DFT results

Q: What does r²SCAN give for cubic CCu3Hg [Pm-3m]?
A: The cell volume per atom is 12.6 A^3/atom.

Task: estimate the GGA-PBE result for Li2GeTeO6 [R3] (-1% biaxial strain in the (0001) plane).
Answer: cell volume per atom 9.7 A^3/atom

Q: What does GGA-PBEsol give for orthorhombic AuIn3Ni2 [Cccm] (at p = 2.5 GPa)?
A: The cell volume per atom is 18.2 A^3/atom.

Task: estimate the LDA result for trigonal AgCl2Na [P-3m1].
Answer: cell volume per atom 20.1 A^3/atom

Q: What does PBE+U give for Mn2Se3O9 [P63/m]?
A: The cell volume per atom is 16.1 A^3/atom.

Task: estimate the GGA-PBEsol result for trigonal Ge2Lu2O5 [P-3m1] (at p = 6 GPa).
Answer: cell volume per atom 13.0 A^3/atom

Q: What does PBE+D3 give for beta-InSe?
A: The cell volume per atom is 30.1 A^3/atom.

Q: What does GGA-PBEsol give for monoclinic AuCu3Ge4 [P2/m] (ε_[100] = -1.5%, uniaxial)?
A: The cell volume per atom is 16.0 A^3/atom.

Q: What does CHGNet 0.3.0 (machine-learned potential) give for monoclinic O8SiZr3 [C2/m]?
A: The cell volume per atom is 11.8 A^3/atom.

Task: estimate the SCAN result for cubic BaF6W [Fm-3m].
Answer: cell volume per atom 23.4 A^3/atom

Q: What does PET-OMAD-S (machine-learned potential) give for orthorhombic BaCaO6Ti2 [Amm2] (+2% biaxial strain parallel to (001))?
A: The cell volume per atom is 12.4 A^3/atom.

Task: estimate the PBE+D3(BJ) result for trigonal AsGaIn2Sb2 [P3m1].
Answer: cell volume per atom 30.6 A^3/atom